Calculations on Ti3V2Hf3 in Immm, no. 71 (at 12 GPa) with mBEEF yield a density of states within about 0.2 eV of the Fermi level of 1.591 states/eV per atom. Calculations on Ir5Au in Cmmm, no. 65 (biaxial ε∥ = +2%, (100) plane) with MGGAC yield a density of states within about 0.2 eV of the Fermi level of 1.259 states/eV per atom. Calculations on Ag2O in R-3m, no. 166 ((0001) in-plane biaxial strain of +3.6%, no out-of-plane cell relaxation) with DFT-r2SCAN yield a density of states within about 0.2 eV of the Fermi level of 0.667 states/eV per atom, an energy relative to the unstrained cell of 19.74 meV/atom and a mean in-plane stress, positive in tension of 5.872 GPa. Calculations on SnTe2 in R-3m, no. 166 (at 2 GPa) with r2SCAN+rVV10 yield a density of states within about 0.2 eV of the Fermi level of 0.360 states/eV per atom. Calculations on Pt7Al in Fm-3m, no. 225 with DFT-HSE06 yield a density of states within about 0.2 eV of the Fermi level of 1.072 states/eV per atom. With DFT-HSE06, we obtain for Ta3Mo5 in Imm2, no. 44 (at 8 GPa) a density of states within about 0.2 eV of the Fermi level of 0.393 states/eV per atom. Calculations on Ti5W in P6/mmm, no. 191 with DFT-HSE06 yield a density of states within about 0.2 eV of the Fermi level of 0.587 states/eV per atom. With DFT (LDA), we obtain for Fe4SiGe3 in Im-3m, no. 229 (remark: doubtful) a density of states within about 0.2 eV of the Fermi level of 0.403 states/eV per atom. Calculations on rutile MoO2 with DFT (LDA) (remark: doubtful: the cells may differ in a second way, such as a distortion that only some of them made, so their differences needn't come from the stated change) yield a density of states within about 0.2 eV of the Fermi level of 0.930 states/eV per atom, a spin polarisation near the Fermi level of 31.57 % and a largest spin moment on one atom of 1.181 μB. With DFT-r2SCAN, we obtain for Y2Pb in P4/nmm, no. 129 (in the Y2Sb lattice) a density of states within about 0.2 eV of the Fermi level of 0.513 states/eV per atom, a shear modulus (Hill average) of 42.13 GPa, a Young's modulus (Hill average) of 105.2 GPa, an elastic constant C11 of 105.9 GPa, an elastic constant C12 of 54.49 GPa and an elastic constant C13 of 38.22 GPa. Calculations on MoAg2Co in Cmcm, no. 63 with DFT-PBEsol yield a density of states within about 0.2 eV of the Fermi level of 1.125 states/eV per atom. Calculations on Ag7Pb in Fm-3m with mBEEF yield a density of states within about 0.2 eV of the Fermi level of 0.270 states/eV per atom. With r2SCAN+rVV10, we obtain for Ni2Cu2Zn in R-3m, no. 166 a density of states within about 0.2 eV of the Fermi level of 0.715 states/eV per atom, a spin polarisation near the Fermi level of -58.44 % and a largest spin moment on one atom of 0.680 μB. With MS-B86bl, we obtain for Hf5Zn4Al in P4/mmm (remark: doubtful) a density of states within about 0.2 eV of the Fermi level of 0.401 states/eV per atom. With DFT-r2SCAN, we obtain for Ta3Ru3Pd2 in Pmmm, no. 47 a density of states within about 0.2 eV of the Fermi level of 0.702 states/eV per atom. With DFT (LDA), we obtain for AgCrTe2 in R-3m, no. 166 a density of states within about 0.2 eV of the Fermi level of 0.175 states/eV per atom, a mean Fermi velocity of 3.102 10⁵ m/s, a spin polarisation near the Fermi level of 67.74 % and a largest spin moment on one atom of 3.024 μB.